Calculated properties

monoclinic SmLiO2 (space group P2_1/c) was studied in r2SCAN, where its nearest-neighbour Li–O distance equals 1.88 Å and its nearest-neighbour Sm–O distance equals 2.34 Å.

Within r²SCAN+U, tetragonal V5Cs2O13 (space group I4mm) is found to have a nearest-neighbour V–O distance of 1.59 Å and a nearest-neighbour Cs–O distance of 3.15 Å.

Within r2SCAN, Sm2O2(CN2) (space group P-3m1) is found to have a nearest-neighbour C–N distance of 1.23 Å and a nearest-neighbour Sm–O distance of 2.30 Å.

cubic ZnY2Se4 (space group Fd-3m) was studied in r²SCAN+rVV10, where its nearest-neighbour Zn–Se distance equals 2.49 Å and its nearest-neighbour Y–Se distance equals 2.84 Å.

Within r2SCAN, monoclinic BeAs2 (space group P2_1/c) is found to have a nearest-neighbour Be–As distance of 2.22 Å.

Ag3VSe4 (space group P-43m) was studied in r²SCAN+rVV10, where its nearest-neighbour V–Se distance equals 2.39 Å and its nearest-neighbour Ag–Se distance equals 2.56 Å.

Within r²SCAN+U, FePtSbO6 (space group P-31c) is found to have a nearest-neighbour Sb–O distance of 1.99 Å, a nearest-neighbour Pt–O distance of 2.01 Å and a nearest-neighbour Fe–O distance of 2.06 Å.

Within r2SCAN, rhombohedral Yb4Ba3O9 (space group R3) is found to have a nearest-neighbour Yb–O distance of 2.18 Å and a nearest-neighbour Ba–O distance of 2.68 Å.

Within r2SCAN, Ca3Al2N4 (space group P21/c) is found to have a nearest-neighbour Al–N distance of 1.82 Å and a nearest-neighbour Ca–N distance of 2.33 Å.

monoclinic ZnSrGe2O6 (space group C2/c) was studied in r2SCAN, where its nearest-neighbour Ge–O distance equals 1.73 Å, its nearest-neighbour Zn–O distance equals 1.89 Å and its nearest-neighbour Sr–O distance equals 2.44 Å.

monoclinic gallium(III) telluride (Ga2Te3) (space group Cc) was studied in r²SCAN+rVV10, where its nearest-neighbour Ga–Te distance equals 2.55 Å.

orthorhombic AlNaP2S6 (space group Fdd2) was studied in r2SCAN, where its nearest-neighbour P–S distance equals 2.02 Å, its nearest-neighbour Al–S distance equals 2.41 Å and its nearest-neighbour Na–S distance equals 2.89 Å.